With DFT-r2SCAN, we obtain for α-FeP4 (space group P21/c) an electron band mass of 0.81 m0. Calculations on La4As2O3S6 (space group Iba2, orthorhombic) with DFT-r2SCAN yield an electron band mass of 0.97 m0.